When the CH<sub>3</sub>NH<sub>2</sub>* → CH<sub>3</sub>* + NH<sub>2</sub>* step on the Ni-terminated (100) facet of δ-Ni<sub>2</sub>Si, indexed with b < a < c is calculated with harmonic transition-state theory on r²SCAN+rVV10//rev-vdW-DF2 (remark: the same calculation in rev-vdW-DF2 missed its lab check on barriers), the log10 of the rate constant of the forward reaction in s⁻¹ at 200 °C is -6.6, the log10 of the rate constant of the forward reaction in s⁻¹ at 300 °C is -3.1, the log10 of the rate constant of the forward reaction in s⁻¹ at 400 °C is -0.7, the base-10 logarithm of the per-site reverse rate constant in s⁻¹ at 300 °C and unit coverages is -5.8 and the log10 of the reactive sticking coefficient at 300 °C is -6.3. We ran LAK on filled skutterudite Ru<sub>4</sub>LaSb<sub>12</sub> (r2SCAN structure) and found that its v<sub>F</sub> (Fermi-surface average) is 2.70 ×10⁵ m/s. We ran DFT (r2SCAN) on a Ga vacancy near the interface of amorphous SiO2 on amorphous InGaZnO4 (model 2) (2.4 Å into the amorphous InGaZnO4 from interface 1) (remark: one site in one model; shallow levels aren't counted; the defect moves or rebonds away from this site; includes a wider rearrangement of the stack) and found that its lowest-formation-energy charge state with the Fermi level at the valence band edge of amorphous InGaZnO<sub>4</sub> is 1 e and its most stable charge state when E<sub>F</sub> lies at the CBM of a-InGaZnO<sub>4</sub> is -3 e. We ran r²SCAN+rVV10 on the ligand transfer O* + BBr3 → O-BBr2* + Br*, which hands Br to a top Ga atom (originally bonded to 3 O) on clean (010) facet of β-Ga<sub>2</sub>O<sub>3</sub> (1.37 nm² cell) (remark: the surface is metastable, as it has a lower form) and found that its r(Br–Ga) for the newly formed bond, product is 2.28 angstrom and its r(B–O) for the newly formed bond, product is 1.41 angstrom. When an O atom (bonded to 4 Zn; 3.19 Å from the defect) at interstitial H (charge -1; as a hydroxyl; nearest metals Zn at 2.5 Å, Zn at 2.5 Å, Zn at 2.7 Å, In at 2.9 Å and Zn at 3.1 Å) in a-InZnO (In:Zn = 1:2) is calculated with DFT (r2SCAN) (remark: such values missed their lab check; a learned potential made the glass; it may ionize in a larger cell; metals trap two of the electrons, and in HSE06 such forms are almost never as stable as charge +1; includes a lasting rearrangement of the glass; the sign means little, as η is near 1), the ¹⁷O quadrupole coupling constant (C_Q) is 1.02 MHz and the quadrupole asymmetry parameter η is 0.90. We ran r²SCAN+rVV10 on one Ru adatom on free-standing 1L 1H-MoS<sub>2</sub> with one substitutional Nb (Nb_Mo) (where it lands) and found that its Bader charge of Ru is 0.53 e, its Hirshfeld spin moment of Ru is 2.08 μ_B, its total magnetization is 3 μ_B, its shortest Ru–S distance d<sub>min</sub> is 2.31 angstrom and its shortest Ru–Nb distance d<sub>min</sub> is 2.92 angstrom. We ran r²SCAN ΔSCF on HSE06 geometries on an O atom (bonded to 1 Al at 1.78 Å and 3 Hf at 2.02 to 2.76 Å; 2.2 Å from the defect's centre; 0.5 Å into the amorphous HfO2 from the interface) at an O vacancy (charge 0; 1.7 Å into the amorphous HfO2 from the interface) in a stack of a-HfO<sub>2</sub>-coated a-Al<sub>2</sub>O<sub>3</sub> (remark: atoms' shifts narrowly missed their lab check; one small model of the interface) and found that its E<sub>B</sub>(O 1s, with defect) − E<sub>B</sub>(O 1s, same atom without defect) is 0.02 eV. We ran LC-ωPBE-D3(BJ)/SMD//B3LYP-D4 on the acetic acid attack in water that cleaves the Hf–O bond of a Hf(OH)<sub>3</sub>-OHf(OH)<sub>3</sub> cluster used to model HfO<sub>2</sub> (3 further explicit waters, etchant at 1 mol/L, a path on which the metal first binds the new group) (remark: this method missed its lab check; includes the metal's uptake of water; the metal may hold too few waters; forms with a further bridge, which can be much lower, were left out) and found that its G<sub>rel</sub> of the reactant complex (RC) at 25 °C, with the infinitely separated reactants set to zero is -87.5 kJ mol⁻¹, its Gibbs free energy change at 25 °C from the separated reactants to transition state 1 (Hf-O bond-forming step) is -74.0 kJ mol⁻¹, its G<sub>rel</sub> of the 1st intermediate (intact bond, new metal-bound group other than H2O, T = 25 °C, referenced to separated reactants) is -138.5 kJ mol⁻¹, its ΔG of the second intermediate vs. separated reactants (bond intact, new ligand other than H2O on the metal, 25 °C) is -94.4 kJ mol⁻¹, its free energy of the third transition state (Hf-O bond breaking) with respect to the isolated reactants at 25 °C is -84.2 kJ mol⁻¹ and its G(product complex) − G(separated reactants) at 25 °C is -91.8 kJ mol⁻¹.